DFT results

Within DFT-LDA, the (1 0 0) surface of tetragonal Ga4P3Sb [No. 121] (slab thickness = 14.0 Å) is found to have a VBM depth below vacuum of 4.87 eV.